DFT results

| formula | symmetry | method | V/N [Å³ per atom] |
|---|---|---|---|
| Ni4SiB | P-6, #174 | DFT (PBEsol) | 9.7 |
| CsLu2Se6 | Immm, #71 | r2SCAN+rVV10 | 27.7 |
| Mn(OH)3 | P1 | r2SCAN+U+rVV10 | 8.2 |
| Li3(CN2)(N3) | Cmcm, #63 | r2SCAN meta-GGA | 11.3 |